Compound & Space group & Case & Functional & Remark & Result \\
\hline
Co2Si & Pnma & randomly placed interstitial O atoms, 6.2 per 100 lattice sites, begun with parallel moments, atoms at rest, averaged over directions, two spin channels in parallel & LDA + Kubo-Greenwood on PBEsol geometries & not checked against measurements; may be somewhat high, as the method gives the perfect crystal a resistivity too; spin mixing could raise it; unreliable and perhaps mostly an artifact, as the method gives even the perfect crystal a sizable resistivity; the host has few or slow carriers, so it may be off severalfold; any ferromagnetism of this host is weak, and may not be real & residual electrical resistivity 153 μΩ·cm; residual resistivity per unit defect concentration 24 μΩ cm per % of sites \\
Ta (tantalum metal) & Im$\bar{3}$m & random distribution of Ti on the Ta sublattice, 25.0 per 100 lattice sites, atoms at rest, averaged over directions & r2SCAN + Kubo-Greenwood on PBEsol geometries & spin-orbit coupling, which is left out, would probably raise it & residual electrical resistivity 15.2 μΩ·cm; residual resistivity per unit defect concentration 0.61 μΩ cm per % of sites \\
Cu & Fm-3m & randomly placed In atoms on Cu sites, 25.0 per 100 lattice sites, atoms at rest, averaged over directions & PBEsol + Kubo-Greenwood & the lattice partly rebuilt itself on relaxing; a cell changed shape, which a film might not allow & residual electrical resistivity 21.8 μΩ·cm; residual resistivity per unit defect concentration 0.87 μΩ cm per % of sites \\
Ni$_{60}$Al$_{15}$C$_{25}$ in the amorphous state & - & melt-quenched, begun with parallel moments, atoms at rest, two spin channels in parallel & r2SCAN + Kubo-Greenwood on PBEsol geometries & the same calculation in PBEsol missed its lab check on glasses; some light atoms bonded to each other; this functional tends to overestimate metals' moments; a learned potential made the glass & residual electrical resistivity 191 μΩ·cm \\
Mo$_3$Si (trimolybdenum silicide) & Pm$\bar{3}$n & random distribution of C on the Mo sublattice, 6.2 per 100 lattice sites, or 8% of the Mo sites, atoms at rest, averaged over directions & r2SCAN + Kubo-Greenwood on PBEsol geometries & many defects may have changed form on relaxing & residual electrical resistivity 91.0 μΩ·cm; residual resistivity per unit defect concentration 15 μΩ cm per % of sites \\
amorphous Ni2Si & - & melt-quenched, begun with parallel moments, atoms at rest, two spin channels in parallel & LDA + Kubo-Greenwood on PBEsol geometries & the same calculation in PBEsol missed its lab check on glasses; a learned potential made the glass & residual electrical resistivity 121 μΩ·cm \\
Ru (ruthenium metal) & P6$_3$/mmc & random distribution of Ge on the Ru sublattice, 3.1 per 100 lattice sites, atoms at rest, averaged over directions & LDA + Kubo-Greenwood on PBEsol geometries & - & residual electrical resistivity 23.3 μΩ·cm; residual resistivity per unit defect concentration 7.5 μΩ cm per % of sites \\
Al$_2$La & Fd$\bar{3}$m & site-exchange disorder, long-range order parameter 0.76, where 1 is ordered and 0 random, atoms at rest, averaged over directions & PBEsol + Kubo-Greenwood & not checked against measurements; from only two cells; the lattice partly rebuilt itself on relaxing & residual electrical resistivity 135 μΩ·cm \\
LuSi & Cmcm & antisite disorder, long-range order parameter 0.75, where 1 is ordered and 0 random, atoms at rest, averaged over directions & PBEsol + Kubo-Greenwood & not checked against measurements; the lattice partly rebuilt itself on relaxing; a cell changed shape, which a film might not allow; not fully relaxed & residual electrical resistivity 190 μΩ·cm \\